{"compound": "TaNi₂Si₂", "space_group": "#139", "method": "optB86b-vdW", "theoretical band gap [eV]": 0.00}
{"compound": "SrRh₂B₂N", "space_group": "#139", "system": "P = 5 GPa", "method": "r2SCAN meta-GGA", "theoretical band gap [eV]": 0.00}
{"compound": "Sr₄Au₄As₃P", "space_group": "#44", "system": "ε_biax = -1% in the (001) plane", "method": "DFT-LDA", "remark": "doubtful: the gap is so narrow that the bands may be crossed or inverted", "theoretical band gap [eV]": 0.13}
{"compound": "TaCuZn₂", "space_group": "#123", "method": "r2SCAN-L", "theoretical band gap [eV]": 0.00}
{"compound": "CsScSeTe", "space_group": "#160", "method": "evGW0@r2SCAN", "theoretical band gap [eV]": 2.56}
{"compound": "Ra₂ZrSnO₆", "space_group": "#225", "system": "ε_biax = +1% in the (001) plane", "method": "r2SCAN+D3(BJ)", "theoretical band gap [eV]": 4.26}
{"compound": "CaCu₂P₂", "space_group": "#139", "method": "DFT-LDA", "theoretical band gap [eV]": 0.00}
{"compound": "TlMgGaI₂Br₄", "space_group": "#5", "system": "lattice fixed to that of TlMgInI₂Br₄", "method": "MS2", "theoretical band gap [eV]": 2.13}